Calculated properties

formula & case & method & remark & result \\
\hline
gaseous AlMe2(dmp) & name: (3-dimethylaminopropyl)dimethylaluminium & PBE0-D3(BJ)//ωB97X-D3(BJ) & not checked against measurements & vertical ionization potential 8.21 eV; adiabatic ionisation energy 7.29 eV \\
gaseous As(CF3)2 & name: bis(trifluoromethyl)arsenic & r2SCAN-D4//ωB97X-D3(BJ) & not checked against measurements & vertical ionization potential 10.24 eV; adiabatic ionization energy (AIE) including structural rearrangement of the cation 8.92 eV; EA_v 2.21 eV; adiabatic electron affinity EA_ad 2.47 eV; vertical photodetachment energy of the anion 2.64 eV \\
gaseous CoCl(CO) & name: carbonylchlorocobalt & PBE0-D3(BJ)//ωB97X-D3(BJ) & not checked against measurements & vertical ionization potential 9.22 eV; adiabatic ionisation energy 8.86 eV; adiabatic electron affinity EA_ad 1.65 eV; vertical photodetachment energy of the anion 1.85 eV \\
gaseous BMe2(NCO) & name: (isocyanato)dimethylborane & r2SCAN-D4//ωB97X-D3(BJ) & not checked against measurements & vertical ionization potential 9.94 eV; adiabatic ionisation energy 9.54 eV \\
gaseous EtPO3H2 & name: ethylphosphonic acid & ωB97M-V//ωB97X-D3(BJ) & - & vertical ionization potential 10.79 eV \\
gaseous In(allyl)Me & name: (allyl)(methyl)indium & B2GP-PLYP-D3(BJ)//ωB97X-D3(BJ) & not checked against measurements & vertical ionization potential 6.64 eV; adiabatic ionisation energy 5.86 eV; EA_v 1.12 eV \\
gaseous SnMe3(acac) & name: (acetylacetonato)trimethyltin & B2GP-PLYP-D3(BJ)//ωB97X-D3(BJ) & not checked against measurements & vertical ionization potential 8.46 eV; adiabatic ionisation energy 7.39 eV; adiabatic electron affinity EA_ad 0.14 eV; vertical photodetachment energy of the anion 0.54 eV \\
gaseous B(vinyl)3 & name: trivinylborane & CCSD(T)//ωB97X-D3(BJ) & not checked against measurements & vertical ionization potential 10.03 eV; adiabatic ionisation energy 9.21 eV; EA_v 0.38 eV; adiabatic electron affinity EA_ad 0.62 eV; vertical photodetachment energy of the anion 0.60 eV \\